{"formula": "S8W3Zr", "sg": "P-6m2, #187", "xc": "DFT-LDA", "enthalpy of formation [eV/atom]": -1.17}
{"formula": "HfNb4Ta3", "sg": "Cmmm, #65", "xc": "GGA-PBEsol", "enthalpy of formation [eV/atom]": 0.03}
{"formula": "Pb2YSbO6", "sg": "Fm-3m", "xc": "HSE06 hybrid DFT", "enthalpy of formation [eV/atom]": -1.88}
{"formula": "Cu2GeO4Sr", "sg": "I-42m, #121", "xc": "HSE06 hybrid DFT", "remark": "doubtful: it includes the strain energy of another functional's geometry", "enthalpy of formation [eV/atom]": -1.59}
{"formula": "CaIn2O4", "sg": "I4/mmm, #139", "xc": "SevenNet-0 (machine-learned potential)", "enthalpy of formation [eV/atom]": -1.82}
{"formula": "CGe6Si6Ta", "sg": "Cm, #8", "xc": "r2SCAN meta-GGA", "enthalpy of formation [eV/atom]": 0.33}
{"formula": "Ag3Pt6Ru", "sg": "P3m1, #156", "xc": "HSE06 hybrid DFT", "remark": "doubtful: it includes the strain energy of another functional's geometry", "enthalpy of formation [eV/atom]": 0.03}
{"formula": "AgCo2Ru2", "sg": "I4mm, #107", "xc": "r2SCAN meta-GGA", "remark": "doubtful", "enthalpy of formation [eV/atom]": 0.36}
{"formula": "Nb2MoVS8", "sg": "Pmm2", "xc": "HSE06+D3(BJ)", "remark": "doubtful: it includes the strain energy of another functional's geometry", "enthalpy of formation [eV/atom]": -1.17}
{"formula": "PbTaO3", "sg": "Pm-3m", "xc": "DFT-LDA", "remark": "doubtful: it includes the strain energy of another functional's geometry", "enthalpy of formation [eV/atom]": -2.49}
{"formula": "Ba2Cd2Cu2S5", "sg": "C2/m, #12", "xc": "HSE06 hybrid DFT", "enthalpy of formation [eV/atom]": -1.22}
{"formula": "VSn2Pt2Se10", "sg": "P-3m1", "xc": "r²SCAN+D3(BJ)", "remark": "doubtful: it includes the strain energy of another functional's geometry", "enthalpy of formation [eV/atom]": -0.48}